Q: What does DFT-HSE06 give for HfFeLaBaO6 [No. 7]?
A: The computed smallest direct band-gap energy Eg,dir is 3.75 eV, the ρ is 7.61 g cm⁻³ and the formation energy ΔEcp relative to the most competing phases is 37 meV per atom.